DFT results

compound, space group, functional, formation energy [eV/atom]
PtNb₂Se₆, C2/m, r²SCAN+D3(BJ), -0.81